SnPb<sub>2</sub>SiO<sub>8</sub> [P2/m]
functional: MACE-MPA-0 (machine-learned potential)
lowest optical phonon at the zone centre (negative if imaginary): -151.2 cm⁻¹

Cd<sub>4</sub>ZnSe<sub>5</sub> (cadmium zinc selenide) [I-4m2]
functional: N12
lowest optical phonon at the zone centre (negative if imaginary): -53.07 cm⁻¹

Mn<sub>2</sub>As<sub>3</sub>P<sub>5</sub> [P1]
functional: r2SCAN
lowest optical phonon at the zone centre (negative if imaginary): 132.6 cm⁻¹

Ca<sub>2</sub>AlAsO<sub>6</sub> [Fm-3m]
functional: PBEsol
lowest optical phonon at the zone centre (negative if imaginary): -193.3 cm⁻¹
mean electronic relative permittivity: 3.979
long-wavelength refractive index (mean over directions): 1.995
birefringence (extraordinary less ordinary index): 0.000

anti-Ruddlesden-Popper Ca<sub>4</sub>Sb<sub>2</sub>O [I4/mmm]
functional: PBEsol
lowest optical phonon at the zone centre (negative if imaginary): 75.35 cm⁻¹

LiCaAs [P-6m2]
functional: PBEsol
lowest optical phonon at the zone centre (negative if imaginary): 103.2 cm⁻¹

CdZnHg2STe3 [Amm2], -1.6% biaxial strain in the (001) plane
functional: PET-OMat-S (machine-learned potential)
lowest optical phonon at the zone centre (negative if imaginary): 18.14 cm⁻¹

Sr<sub>2</sub>CdI<sub>6</sub> (strontium cadmium iodide) [P-31m], at a pressure of 4.5 GPa
functional: MACE-MPA-0+D3(BJ) (machine-learned potential)
lowest optical phonon at the zone centre (negative if imaginary): -29.24 cm⁻¹

Hf2NbAu [P4/mmm]
functional: PET-MAD-S 1.6 (machine-learned potential)
lowest optical phonon at the zone centre (negative if imaginary): 93.66 cm⁻¹

ZrMoSe<sub>3</sub>Te [P3m1], at a pressure of 1 GPa
functional: r2SCAN+rVV10
lowest optical phonon at the zone centre (negative if imaginary): 22.50 cm⁻¹

intermetallic RuLiZn<sub>2</sub> [Fm-3m]
functional: HSE06
lowest optical phonon at the zone centre (negative if imaginary): 177.4 cm⁻¹

R-Nb<sub>2</sub>O<sub>5</sub>, uniaxial strain ∥ [001]: -1%
functional: HISS
lowest optical phonon at the zone centre (negative if imaginary): 128.8 cm⁻¹

orthorhombic NiSi [Pnma], uniaxial strain ∥ [100]: +1%
functional: r2SCAN
lowest optical phonon at the zone centre (negative if imaginary): 162.1 cm⁻¹

Rh<sub>2</sub>B<sub>3</sub> (rhodium boride) [P6<sub>3</sub>/mmc]
functional: HSE06
lowest optical phonon at the zone centre (negative if imaginary): 103.8 cm⁻¹

YNi<sub>4</sub>Ge (yttrium nickel germanide) [Cmmm]
functional: MACE-MPA-0 (machine-learned potential)
lowest optical phonon at the zone centre (negative if imaginary): 94.95 cm⁻¹

RbPbH2 [C2]
functional: r2SCAN
lowest optical phonon at the zone centre (negative if imaginary): 32.21 cm⁻¹
mean electronic relative permittivity: 3.811
long-wavelength refractive index (mean over directions): 1.952